DFT results

| Crystal | Symmetry | Case | Theory | Remark | Result | observed |
|---|---|---|---|---|---|---|
| Sr2Pt2Cd | Immm | (100) surface, 9.1 Å film | LDA | - | electronic density of states near the Fermi level (within about 0.2 eV) 0.450 states/eV per atom | - |
| brookite TiO2 | Pbca | (010) surface, 13.9 Å film | PBE | - | E_vac − E_CBM 5.50 eV | TiO2 (phase not stated): electron affinity = 4.1 eV |
| tetragonal AlNi | P4/mmm | - | revPBE | - | electronic density of states near the Fermi level (within about 0.4 eV) 0.455 states/eV per atom; unscreened plasma energy averaged over polarisation directions 7.032 eV; in-plane Drude plasma frequency 7.086 eV; intraband plasma energy for polarisation parallel to the c axis 6.923 eV; direction-averaged resistivity scaling figure of merit (ρ0λ) 7.473 10⁻¹⁶ Ω m²; ρλ figure of merit for basal-plane transport 7.444 10⁻¹⁶ Ω m² | - |
| rhombohedral InGaNAs(11-20) surface | R3m | 5.7 Å slab | LDA | - | E_vac − E_CBM 4.91 eV | - |
| hexagonal lithium phosphide | P6/mmm | - | LDA | - | electron band mass 0.38 m0 | - |
| BaSr3F8 | Pm-3m | neutral H interstitial, 24-atom cell | HSE06@PBE | - | theoretical largest eigenvalue gap in the neighborhood of the Fermi level 5.182 eV; theoretical ε(lowest unoccupied) − ε(highest occupied) 5.182 eV; cell spin magnetic moment 1 Bohr magnetons; maximum site-projected spin moment 0.257 Bohr magnetons | - |
| MgPb | C2/m | (100) surface, 16.4 Å film | vdW-DF2 | - | work function 3.50 eV | - |
| tetragonal SnPbSe2 | P4/mmm | neutral V(Se) defect (next to 2 Pb and 4 Sn), vs. pure elements, 32 atoms/cell | LDA | doubtful: it includes the strain energy of another functional's geometry | energy of formation 2.42 eV | - |
| trigonal Fe3Co3NiPd2(10-10) surface | P31m | 11.5 Å slab | PET-OMat-S (machine-learned potential) | - | surface energy γ 1.90 J/m² | - |
| orthorhombic WTiO4 | Cmmm | - | PBE | doubtful: the average over energy may be far from the value at the Fermi level itself, and can even change the other way | electronic density of states near the Fermi level (within about 0.4 eV) 0.542 states/eV per atom | - |
| MoPt2-type VNi2(001) surface | - | 15.0 Å slab | LDA | - | work function 4.88 eV | - |
| MoPI | P63mc | sheet, 1 layer | MACE-MPA-0 (machine-learned potential) | doubtful: it includes the strain energy of another functional's geometry | formation energy per atom 0.06 eV atom⁻¹ | - |
| PbBr2 | Cmce | sheet, 1 layer | rev-vdW-DF2 | - | E_vac − E_CBM 4.40 eV | - |
| ordered GaSe0.5S0.5 | - | freestanding sheet | PW91 | doubtful | E_vac − E_CBM 3.72 eV | - |
| SnGe4STe4 | P1 | - | r2SCAN | - | theoretical largest eigenvalue gap in the neighborhood of the Fermi level 0.819 eV; theoretical ε(lowest unoccupied) − ε(highest occupied) 0.819 eV | - |
| CaGeSi | Cm | - | r2SCAN | doubtful | electronic density of states near the Fermi level (within about 0.4 eV) 0.144 states/eV per atom | - |